DFT results

Task: estimate the r2SCAN+rVV10 result for the band of the Si-O stretch of OH bonded to Si (mixed with the motion of the slab's own bonds; the higher in wavenumber of 2 such; one mode per cell) at the reacting site before the step O-H* + SiHCl3 → O-SiHCl2* + HCl on amorphous SiO$_2$ with a surface OH density of 4.1 nm⁻² (lateral cell size 1.5 nm²) (remark: such values missed their lab check in r2SCAN+rVV10; one small patch, and a learned potential made the glass).
Answer: harmonic wavenumber 964 cm-1 and harmonic wavenumber with D in place of H 944 cm-1

Q: What does ωB97M-V//ωB97X-D3(BJ) give for gas-phase negative ion formation via e⁻ + ZnF$_2$ → ZnF⁻ + F (remark: not checked against measurements)?
A: The thermochemical threshold energy at 0 K is 3.15 eV.

Task: estimate the r2SCAN on r2SCAN+rVV10 geometries result for a C atom (in C5H9N2, which has no bond to the surface; bonded to H, C and N; one of 2 alike) of reacted 1,3-dimethylimidazol-2-ylidene (turned into C5H9N2 (with H from the slab, with no bond to the surface)) on Ru(0001) with 1 ML of H in fcc sites (adsorption density 0.99 nm⁻²) (remark: other products may be lower).
Answer: Bader charge of C (ground state) 0.32 e

Task: estimate the DFT (PBEsol) result for zinc-blende Ge$_{0.5}$Si$_{0.5}$ (#216) (site disorder neglected).
Answer: on-site force constant of Ge (in any direction) 12.0 eV/Å²

Task: estimate the DFT (r2SCAN) result for polar orthorhombic (Pca21) HfO$_2$ with Ti on 6.25% of the cation sites (no applied stress, one SQS realization with cell contents Hf$_{30}$Ti$_2$O$_{64}$) (remark: not checked against measurements).
Answer: mean optical permittivity 4.84

Task: estimate the DFT (r2SCAN) result for an In atom (bonded to 5 O; to 6 O without the defect; 2.18 Å from the defect) at an O vacancy (charge 0; the missing O was bonded to 3 In and 1 Zn; nearest metals Zn at 1.9 Å, In at 2.1 Å, In at 2.2 Å, In at 2.7 Å and Zn at 3.3 Å) in amorphous In-Zn-O with In:Zn = 1:1 (remark: not checked against measurements; a learned potential made the glass; the structure isn't a minimum in HSE06; it may ionize in a larger cell; with the core hole its sign may differ).
Answer: initial-state In 1s binding-energy shift (relative to its element's mean in the defect-free film) 0.04 eV and initial-state In 1s binding-energy shift (relative to the same atom without the defect) 0.48 eV

Q: What does LAK ΔSCF on r2SCAN geometries give for an O atom (bonded to 1 Al at 1.85 Å and 3 Zr at 2.27 to 2.29 Å; bonded to the added Al; 4.4 Å into the monoclinic ZrO2(010) from the electrode's outer plane) at Al on Zr's site (3.4 Å into the monoclinic ZrO2(010) from the electrode's outer plane) in a stack of (010)-oriented monoclinic ZrO$_2$ between two (001)-oriented TiN electrodes with O added at an areal density of 5.5 nm⁻² (remark: atoms' shifts narrowly missed their lab check; one small model of the interface; includes a wider rearrangement of the stack; atoms move off their sites)?
A: The core-level O 1s binding-energy shift (relative to the same atom without the defect) is 0.64 eV.

Task: estimate the HSE06 on r2SCAN+rVV10 geometries result for the α-PbO$_2$ form of TiO$_2$ co-doped on the Ti sublattice with 1 Lu and 1 Ta per 8 formula units (stress-free C2 structure, lowest-energy arrangement identified) (remark: not checked against measurements; functionals give different forms of the α-PbO2-type cell; the α-PbO2-type cell's phonons weren't tested; 4f levels left out).
Answer: theoretical band gap 4.5 eV